DFT-r2SCAN run on Ge₃Mn₂PtSc₃ [#38], NM calculation finished: lattice constant a = 3.588 Å, lattice constant c = 6.798 Å, density = 7.652 g/cm³, mean distance to the nearest neighbour = 2.546 Å
DFT-PBEsol run on La₂Pt₃Sn₄Zn [#115], under biaxial strain of -1.5% in the (001) plane (remark: doubtful) finished: energy relative to the unstrained cell = 1.943 meV/atom
DFT-r2SCAN run on Cr₆Ge₆Zr [#191] finished: volume = 14 Å³/atom
DFT-r2SCAN run on Al₂Mg₃O₆ [#160] finished: formation energy = -3.0 eV/atom
DFT-PBEsol run on Mg₃Pb₃Se₂Te₄ [#8] finished: formation energy = -0.6 eV/atom
PET-MAD-S 1.6 (machine-learned potential) run on HgPb₄SSe₄ [#87] finished: volume = 28 Å³/atom
DFT-PBEsol run on MgO₅V₂ [#63] finished: formation energy = -2.5 eV/atom
DFT-HSE06 run on Cu₃MnNiPd₄ [#42], under 4 GPa finished: density of states within about 0.2 eV of the Fermi level = 0.239 states/eV per atom, spin polarisation near the Fermi level = -11.40 %, largest spin moment on one atom = 4.196 μB
SevenNet-l3i5 (machine-learned potential) run on CsF₆RuTl [#216] finished: formation energy = -2.1 eV/atom
GAM run on C₃Nb₂W₂ [#12] (remark: doubtful: it includes the strain energy of another functional's geometry) finished: formation energy = 0.2 eV/atom
SevenNet-0 (machine-learned potential) run on TiIr2 [Cmcm] (remark: doubtful: it relaxed to a cell whose proportions differ from the given one's by over 8%) finished: formation energy = -0.7 eV/atom
DFT-r2SCAN run on MgPb₅Se₆ [#155] finished: volume = 34 Å³/atom
optB88-vdW run on Pd₃Se₄ [#12] (remark: doubtful: it includes the strain energy of another functional's geometry) finished: formation energy = -0.2 eV/atom
rev-vdW-DF2 run on SnTe₈TiZr₂ [#12], under biaxial strain of +3% in the (001) plane (remark: doubtful) finished: energy relative to the unstrained cell = 9.956 meV/atom
DFT-HSE06 run on InSbSnTe₄, 2D sheet (remark: doubtful) finished: ionization energy = 5.4 eV
DFT-PBEsol run on MnPt₂Sb [#139] finished: density of states within about 0.2 eV of the Fermi level = 0.562 states/eV per atom, mean Fermi velocity = 4.578 10⁵ m/s, spin polarisation near the Fermi level = -17.43 %, shear modulus (Hill average) = 34.68 GPa, Young's modulus (Hill average) = 97.35 GPa, elastic constant C11 = 200.4 GPa
rSCAN run on C₁₀H₈N₂ [#14], ε_[001] = +2%, uniaxial finished: computed band gap = 3.4 eV
DFT-HSE06 run on magnesium gallium selenide [#160] finished: density = 5.003 g/cm³, mean distance to the nearest neighbour = 2.518 Å, lattice constant a = 7.655 Å, lattice constant c = 18.82 Å, mean distance from the Se site to its 4 nearest neighbours = 2.592 Å
r2SCAN+D3(BJ)+SOC run on ordered Hf₀.₂Ti₀.₈W [#123] finished: density of states within about 0.2 eV of the Fermi level = 1.521 states/eV per atom
DFT-r2SCAN run on hafnium silicate [#216], +2.4% axial strain along [110] at fixed cross-section finished: lowest optical phonon at the zone centre (negative if imaginary) = 94.40 cm⁻¹, mean electronic relative permittivity = 2.159, long-wavelength refractive index (mean over directions) = 1.469; vs expt.: unstrained HfSiO4 (phase not stated): electronic permittivity = 3.8
DFT-PBEsol run on AlGaSe₃ [#25] finished: formation energy = -0.7 eV/atom
WC run on copper zinc silicon sulfide [#31], +1.5% axial strain along [001] at fixed cross-section finished: computed band gap = 1.5 eV; vs expt.: unstrained Cu2ZnSiS4 (orthorhombic wurtz-stannite, Pmn21): optical gap = 3.25 eV (optical band edge)
HSE06+D3(BJ) run on SbP5 [Cm], -1.5% biaxial strain in the (001) plane finished: computed band gap = 0.0 eV
DFT-r2SCAN run on PtLi8 [I4/mmm], -3.6% biaxial strain in the (001) plane, other dimensions held finished: density of states within about 0.2 eV of the Fermi level = 0.363 states/eV per atom
r2SCAN0 run on Ag₂Ba₂InS₂Se₄Y [#12], ε_[100] = +0.75%, uniaxial finished: computed smallest direct gap = 2.320 eV
mBEEF run on Nb₄Zn₃ [#191] (remark: doubtful) finished: density of states within about 0.2 eV of the Fermi level = 0.595 states/eV per atom
DFT-PBEsol run on Sc2Ti3N4 [P-3m1] finished: computed band gap = 0.0 eV
DFT-r2SCAN run on Pb₄SeTe₄Zn [#139] finished: formation energy = -0.4 eV/atom
optB86b-vdW run on Co8BC3 [C2/m], spins ferromagnetic finished: density of states within about 0.4 eV of the Fermi level = 1.107 states/eV per atom, spin polarisation near the Fermi level = -1.31 %, largest spin moment on one atom = 0.017 μB
r2SCAN+D3(BJ) run on ordered AlP₀.₆As₀.₄ [#5] finished: computed smallest direct gap = 2.242 eV
PET-MAD-S 1.6 (machine-learned potential) run on ordered CdS₀.₇₅Te₀.₂₅ [#65] finished: formation energy = -0.6 eV/atom
SCAN+rVV10 run on Pt₃Se₆Te₂V [#156], ε_[112̄0] = +1%, uniaxial finished: net magnetic moment = 0.1 μB/atom